Calculated properties

compound; system; method; remark; ΔEB(O 1s, initial state) with respect to the pristine-film O average [eV]; O 1s BE shift (initial state only, same atom, defective minus pristine) [eV]
amorphous In-Ga-Zn-O (In:Ga:Zn = 1:2:1); "O atom (bonded to 3 Ga; 3.68 Å from the defect) at interstitial H (charge +1; as a hydroxyl; nearest metals Ga at 2.3 Å, In at 2.6 Å, Ga at 2.8 Å, Ga at 2.8 Å and Ga at 2.9 Å)"; r2SCAN meta-GGA; "not checked against measurements; a learned potential made the glass; without the cell's charged background, about 0.2 eV higher per unit of positive charge; with the core hole its sign may differ"; 0.34; 0.02
amorphous InGaZnO₄ quenched at 270 K/ps; "O atom (bonded to 1 In, 1 Ga and 1 Zn; 2.03 Å from the defect) at interstitial H (charge +1; as a hydroxyl; nearest metals Zn at 2.3 Å, Zn at 2.6 Å, In at 2.7 Å, Ga at 2.7 Å and Zn at 2.7 Å)"; r2SCAN meta-GGA; "not checked against measurements; a learned potential made the glass; without the cell's charged background, about 0.2 eV higher per unit of positive charge; with the core hole its sign may differ"; 0.14; 0.51
a-InGaO (In:Ga = 1:2); "O atom (bonded to 2 In and 1 Ga; 2.81 Å from the defect) at an O vacancy holding one H (charge +1; as H on metal; the missing O was bonded to 1 In and 3 Ga; nearest metals Ga at 1.9 Å, Ga at 1.9 Å, Ga at 2.4 Å, In at 2.7 Å and Ga at 3.2 Å)"; r2SCAN meta-GGA; "not checked against measurements; a learned potential made the glass; without the cell's charged background, about 0.2 eV higher per unit of positive charge; with the core hole its sign may differ"; -0.41; 0.20
a-InZnO (In:Zn = 1:1); "O atom (bonded to 3 In and 1 Zn; 3.94 Å from the defect) at interstitial H (charge -1; as a hydroxyl; nearest metals In at 2.5 Å, In at 2.5 Å, In at 2.7 Å, Zn at 2.8 Å and In at 2.9 Å)"; r2SCAN meta-GGA; "not checked against measurements; a learned potential made the glass; it may ionize in a larger cell; metals trap two of the electrons, and in HSE06 such forms are almost never as stable as charge +1; without the cell's charged background, about 0.2 eV higher per unit of positive charge; with the core hole its sign may differ"; 0.17; -0.16
amorphous In-Zn oxide (In:Zn = 1:3); "O atom (bonded to 3 In; 2.57 Å from the defect) at interstitial H (charge -1; as a hydroxyl; nearest metals In at 2.4 Å, In at 2.5 Å, Zn at 2.6 Å, Zn at 2.8 Å and In at 3.0 Å)"; r2SCAN meta-GGA; "not checked against measurements; a learned potential made the glass; it may ionize in a larger cell; metals trap two of the electrons, and in HSE06 such forms are almost never as stable as charge +1; without the cell's charged background, about 0.2 eV higher per unit of positive charge; with the core hole its sign may differ"; -0.43; -0.11
amorphous In-Ga-Zn-O (In:Ga:Zn = 4:1:1); "O atom (bonded to 3 In and 1 Zn; 3.44 Å from the defect) at an O vacancy (charge 0; the missing O was bonded to 4 In; nearest metals In at 1.6 Å, In at 1.9 Å, In at 2.0 Å, In at 2.7 Å and In at 3.6 Å)"; r2SCAN meta-GGA; "not checked against measurements; a learned potential made the glass; with the core hole its sign may differ"; 0.57; 0.10
a-GaZnO (Ga:Zn = 2:1); "O atom (bonded to 2 Ga and 1 Zn; 2.77 Å from the defect) at an O vacancy holding two H (charge 0; as two H on metals; the missing O was bonded to 2 Ga and 1 Zn; nearest metals Ga at 2.0 Å, Zn at 2.0 Å, Ga at 2.3 Å, Ga at 3.2 Å and Ga at 3.2 Å)"; r2SCAN meta-GGA; "not checked against measurements; a learned potential made the glass; with the core hole its sign may differ"; 0.12; 0.15
a-InZnO (In:Zn = 1:2); "O atom (bonded to 4 Zn; 3.14 Å from the defect) at an O vacancy holding two H (charge +2; as one H on metal and a hydroxyl; the missing O was bonded to 1 In and 3 Zn; nearest metals Zn at 1.7 Å, In at 1.9 Å, Zn at 2.2 Å, Zn at 2.7 Å and In at 3.3 Å)"; r2SCAN meta-GGA; "not checked against measurements; a learned potential made the glass; without the cell's charged background, about 0.2 eV higher per unit of positive charge; with the core hole its sign may differ"; 0.67; 0.19
amorphous In-Ga-Zn-O (In:Ga:Zn = 1:4:1); "O atom (neighbours Ga at 1.85 Å (which has 4 O), Zn at 1.98 Å (4 O), In at 2.11 Å (6 O); 2.54 Å from the defect) at an O vacancy holding one H (charge +1; as H on metal; the missing O was bonded to 2 Ga and 1 Zn; nearest metals Ga at 1.9 Å, Ga at 1.9 Å, Zn at 2.3 Å, Zn at 3.6 Å and Zn at 3.7 Å)"; r2SCAN meta-GGA; "not checked against measurements; a learned potential made the glass; without the cell's charged background, about 0.2 eV higher per unit of positive charge; with the core hole its sign may differ"; -0.15; 0.61
a-InGaO (In:Ga = 1:5); "O atom (bonded to 3 Ga; 2.58 Å from the defect) at an O vacancy holding one H (charge +1; as H on metal; the missing O was bonded to 4 Ga; nearest metals Ga at 1.9 Å, Ga at 2.1 Å, Ga at 2.5 Å, Ga at 2.7 Å and Ga at 3.0 Å)"; r2SCAN meta-GGA; "not checked against measurements; a learned potential made the glass; the structure isn't a minimum in HSE06; includes a lasting rearrangement of the glass; without the cell's charged background, about 0.2 eV higher per unit of positive charge; with the core hole its sign may differ"; 0.52; 0.18
a-GaZnO (Ga:Zn = 1:5); "O atom (bonded to 1 Ga and 2 Zn; to 2 Ga and 2 Zn without the defect; 3.96 Å from the defect) at interstitial H (charge +1; as a hydroxyl; nearest metals Zn at 2.4 Å, Ga at 2.5 Å, Zn at 2.6 Å, Zn at 2.6 Å and Zn at 2.8 Å)"; r2SCAN meta-GGA; "not checked against measurements; a learned potential made the glass; includes a lasting rearrangement of the glass; without the cell's charged background, about 0.2 eV higher per unit of positive charge; with the core hole its sign may differ"; 0.07; -0.21
a-GaZnO (Ga:Zn = 5:1); "O atom (bonded to 3 Ga and 1 Zn; 3.53 Å from the defect) at an O vacancy (charge +2; the missing O was bonded to 2 Ga and 2 Zn; nearest metals Ga at 2.2 Å, Ga at 2.4 Å, Zn at 2.5 Å, Zn at 2.8 Å and Ga at 3.4 Å)"; r2SCAN meta-GGA; "not checked against measurements; a learned potential made the glass; without the cell's charged background, about 0.2 eV higher per unit of positive charge; with the core hole its sign may differ"; 0.83; 0.55
amorphous In-Ga-Zn-O (In:Ga:Zn = 2:3:1); "O atom (bonded to 3 In; to 3 In and 1 Ga without the defect; 2.81 Å from the defect) at interstitial H (charge -1; as a hydroxyl; nearest metals Ga at 2.5 Å, In at 2.6 Å, In at 2.7 Å, In at 3.0 Å and In at 3.2 Å)"; r2SCAN meta-GGA; "not checked against measurements; a learned potential made the glass; it may ionize in a larger cell; metals trap two of the electrons, and in HSE06 such forms are almost never as stable as charge +1; without the cell's charged background, about 0.2 eV higher per unit of positive charge; with the core hole its sign may differ"; -0.08; -0.10
a-InZnO (In:Zn = 5:1); "O atom (bonded to 4 In; 3.70 Å from the defect) at an O vacancy (charge +2; the missing O was bonded to 3 In; nearest metals In at 2.2 Å, In at 2.4 Å, In at 2.7 Å, Zn at 2.9 Å and In at 3.4 Å)"; r2SCAN meta-GGA; "not checked against measurements; a learned potential made the glass; without the cell's charged background, about 0.2 eV higher per unit of positive charge; with the core hole its sign may differ"; 0.23; 0.09
a-InGaO (In:Ga = 2:1); "O atom (bonded to 3 In and 1 Ga; 3.36 Å from the defect) at an O vacancy holding two H (charge +2; as one H on metal and a hydroxyl; the missing O was bonded to 1 In and 2 Ga; nearest metals Ga at 1.8 Å, Ga at 2.0 Å, In at 2.6 Å, In at 3.3 Å and In at 3.3 Å)"; r2SCAN meta-GGA; "not checked against measurements; a learned potential made the glass; includes a lasting rearrangement of the glass; without the cell's charged background, about 0.2 eV higher per unit of positive charge; with the core hole its sign may differ"; 0.63; 0.60
amorphous Ga-Zn oxide (Ga:Zn = 1:1); "O atom (bonded to 2 Ga and 2 Zn; 2.96 Å from the defect) at an O vacancy holding one H (charge +1; as H on metal; the missing O was bonded to 2 Ga and 1 Zn; nearest metals Ga at 1.8 Å, Zn at 2.0 Å, Ga at 3.1 Å, Ga at 3.5 Å and Zn at 3.6 Å)"; r2SCAN meta-GGA; "not checked against measurements; a learned potential made the glass; without the cell's charged background, about 0.2 eV higher per unit of positive charge; with the core hole its sign may differ"; 0.38; -0.18
amorphous In-Ga-Zn oxide (In:Ga:Zn = 5:1:6); "O atom (bonded to 3 In; 3.56 Å from the defect) at interstitial H (charge -1; as H on metal; nearest metals Zn at 1.6 Å, In at 2.0 Å, In at 3.3 Å, In at 3.3 Å and Zn at 3.4 Å)"; r2SCAN meta-GGA; "not checked against measurements; a learned potential made the glass; usually not the lowest form at this charge; without the cell's charged background, about 0.2 eV higher per unit of positive charge; with the core hole its sign may differ"; -0.17; 0.12
a-InGaO (In:Ga = 3:1); "O atom (bonded to 4 In; 2.81 Å from the defect) at interstitial H (charge +1; as a hydroxyl; nearest metals Ga at 2.4 Å, In at 2.6 Å, In at 2.7 Å, In at 2.8 Å and In at 3.1 Å)"; r2SCAN meta-GGA; "not checked against measurements; a learned potential made the glass; without the cell's charged background, about 0.2 eV higher per unit of positive charge; with the core hole its sign may differ"; -0.12; 0.02
a-InZnO (In:Zn = 2:1); "O atom (bonded to 2 In and 2 Zn; to 1 In and 3 Zn without the defect; 2.98 Å from the defect) at interstitial H (charge -1; as H on metal; nearest metals Zn at 1.6 Å, Zn at 1.7 Å, In at 2.9 Å, In at 3.3 Å and Zn at 3.6 Å)"; r2SCAN meta-GGA; "not checked against measurements; a learned potential made the glass; usually not the lowest form at this charge; includes a lasting rearrangement of the glass; without the cell's charged background, about 0.2 eV higher per unit of positive charge; with the core hole its sign may differ"; 0.05; 0.11
a-InGaO (In:Ga = 1:1); "O atom (bonded to 3 In and 1 Ga; to 2 In and 2 Ga without the defect; 4.00 Å from the defect) at an O vacancy with one H 3.2 Å away (charge -1; as H on metal; the missing O was bonded to 1 In and 2 Ga; the metals nearest to the vacant site are In at 1.7 Å, Ga at 1.7 Å, Ga at 2.2 Å, Ga at 2.6 Å and Ga at 3.5 Å)"; r2SCAN meta-GGA; "not checked against measurements; a learned potential made the glass; metals trap two of the electrons, and in HSE06 such forms are almost never as stable as charge +1; includes a lasting rearrangement of the glass; without the cell's charged background, about 0.2 eV higher per unit of positive charge; with the core hole its sign may differ"; -0.30; -0.44
amorphous In-Ga-Zn-O (In:Ga:Zn = 3:1:1); "O atom (bonded to 3 In and 1 Zn; to 2 In and 1 Zn without the defect; 1.91 Å from the defect) at an O vacancy with one H 3.6 Å away (charge -1; as H on metal; the missing O was bonded to 2 In and 1 Zn; the metals nearest to the vacant site are In at 1.6 Å, In at 2.1 Å, In at 2.2 Å, Zn at 2.6 Å and Zn at 3.1 Å)"; r2SCAN meta-GGA; "not checked against measurements; a learned potential made the glass; it may ionize in a larger cell; metals trap two of the electrons, and in HSE06 such forms are almost never as stable as charge +1; without the cell's charged background, about 0.2 eV higher per unit of positive charge; with the core hole its sign may differ"; -0.27; 0.07
amorphous In-Ga-Zn oxide (In:Ga:Zn = 3:2:1); "O atom (neighbours Ga at 1.81 Å (which has 4 O), In at 2.07 Å (5 O), In at 2.13 Å (6 O); 3.73 Å from the defect) at an O vacancy (charge 0; the missing O was bonded to 2 In, 1 Ga and 1 Zn; nearest metals Ga at 1.5 Å, In at 2.1 Å, In at 2.6 Å, Zn at 2.9 Å and Zn at 3.0 Å)"; r2SCAN meta-GGA; "not checked against measurements; a learned potential made the glass; with the core hole its sign may differ"; -0.27; -0.42
a-InZnO (In:Zn = 1:5); "O atom (bonded to 2 In and 2 Zn; 3.05 Å from the defect) at an O vacancy (charge 0; the missing O was bonded to 2 In and 2 Zn; nearest metals Zn at 1.7 Å, In at 1.9 Å, In at 2.3 Å, Zn at 2.3 Å and Zn at 2.9 Å)"; r2SCAN meta-GGA; "not checked against measurements; a learned potential made the glass; it may ionize in a larger cell; with the core hole its sign may differ"; 0.14; 0.07
amorphous In-Ga-Zn-O (In:Ga:Zn = 2:1:1); "O atom (bonded to 3 In; to 3 In and 1 Zn without the defect; 2.42 Å from the defect) at an O vacancy (charge +2; the missing O was bonded to 3 In and 1 Zn; nearest metals In at 2.2 Å, In at 2.4 Å, In at 2.4 Å, Zn at 2.9 Å and Ga at 3.5 Å)"; r2SCAN meta-GGA; "not checked against measurements; a learned potential made the glass; includes a lasting rearrangement of the glass; without the cell's charged background, about 0.2 eV higher per unit of positive charge; with the core hole its sign may differ"; -0.03; 0.58
amorphous In-Ga-Zn-O (In:Ga:Zn = 1:3:2); "O atom (bonded to 2 Ga and 1 Zn; 3.24 Å from the defect) at interstitial H (charge +1; as a hydroxyl; nearest metals Zn at 2.2 Å, Zn at 2.4 Å, In at 2.6 Å, Zn at 2.6 Å and Ga at 2.9 Å)"; r2SCAN meta-GGA; "not checked against measurements; a learned potential made the glass; without the cell's charged background, about 0.2 eV higher per unit of positive charge; with the core hole its sign may differ"; 0.36; 0.08
amorphous In-Ga-Zn-O (In:Ga:Zn = 1:1:4); "O atom (bonded to 1 In, 1 Ga and 2 Zn; 2.80 Å from the defect) at interstitial H (charge -1; as H on metal; nearest metals In at 1.8 Å, In at 2.1 Å, Zn at 2.2 Å, Zn at 2.4 Å and Zn at 3.2 Å)"; r2SCAN meta-GGA; "not checked against measurements; a learned potential made the glass; usually not the lowest form at this charge; without the cell's charged background, about 0.2 eV higher per unit of positive charge; with the core hole its sign may differ"; -0.09; -0.28
amorphous Ga2O3; "O atom (bonded to 3 Ga; 3.76 Å from the defect) at an O vacancy (charge +2; the missing O was bonded to 3 Ga; nearest metals Ga at 1.7 Å, Ga at 2.1 Å, Ga at 2.8 Å, Ga at 3.1 Å and Ga at 3.6 Å)"; r2SCAN meta-GGA; "not checked against measurements; a learned potential made the glass; includes a lasting rearrangement of the glass; without the cell's charged background, about 0.2 eV higher per unit of positive charge; with the core hole its sign may differ"; 0.20; 0.25
amorphous In-Ga-Zn-O (In:Ga:Zn = 2:1:2); "O atom (bonded to 3 In and 1 Ga; 3.98 Å from the defect) at an O vacancy (charge +2; the missing O was bonded to 1 In, 1 Ga and 1 Zn; nearest metals Ga at 1.9 Å, Zn at 2.0 Å, In at 2.6 Å, Ga at 3.3 Å and Ga at 3.3 Å)"; r2SCAN meta-GGA; "not checked against measurements; a learned potential made the glass; includes a lasting rearrangement of the glass; without the cell's charged background, about 0.2 eV higher per unit of positive charge; with the core hole its sign may differ"; 1.02; 0.15
amorphous In-Ga-Zn oxide (In:Ga:Zn = 2:1:3); "O atom (bonded to 2 In and 1 Ga; 3.60 Å from the defect) at interstitial H (charge -1; as a hydroxyl; nearest metals Ga at 2.3 Å, Zn at 2.6 Å, Ga at 2.6 Å, In at 2.8 Å and In at 2.8 Å)"; r2SCAN meta-GGA; "not checked against measurements; a learned potential made the glass; metals trap two of the electrons, and in HSE06 such forms are almost never as stable as charge +1; includes a lasting rearrangement of the glass; without the cell's charged background, about 0.2 eV higher per unit of positive charge; with the core hole its sign may differ"; -0.05; 0.17
In₂O₃ in the amorphous state; "O atom (bonded to 4 In; 3.04 Å from the defect) (the higher in shift of 2 such) at an O vacancy holding one H (charge +1; as H on metal; the missing O was bonded to 4 In; nearest metals In at 2.0 Å, In at 2.4 Å, In at 2.5 Å, In at 2.6 Å and In at 3.4 Å)"; r2SCAN meta-GGA; "not checked against measurements; a learned potential made the glass; without the cell's charged background, about 0.2 eV higher per unit of positive charge; with the core hole its sign may differ"; 0.09; 0.01
amorphous Ga-Zn oxide (Ga:Zn = 1:2); "O atom (bonded to 2 Ga and 2 Zn; to 2 Ga and 1 Zn without the defect; 3.79 Å from the defect) at an O vacancy (charge +2; the missing O was bonded to 2 Ga and 1 Zn; nearest metals Zn at 2.8 Å, Ga at 2.9 Å, Ga at 3.0 Å, Zn at 3.0 Å and Ga at 3.3 Å)"; r2SCAN meta-GGA; "not checked against measurements; a learned potential made the glass; includes a lasting rearrangement of the glass; without the cell's charged background, about 0.2 eV higher per unit of positive charge; with the core hole its sign may differ"; 0.15; 0.14
amorphous In-Ga-Zn-O (In:Ga:Zn = 10:1:1); "O atom (bonded to 3 In and 1 Zn; 3.10 Å from the defect) at an O vacancy (charge +2; the missing O was bonded to 2 In and 1 Zn; nearest metals Zn at 1.9 Å, In at 2.2 Å, In at 2.3 Å, In at 3.2 Å and In at 3.5 Å)"; r2SCAN meta-GGA; "not checked against measurements; a learned potential made the glass; without the cell's charged background, about 0.2 eV higher per unit of positive charge; with the core hole its sign may differ"; 0.39; 0.02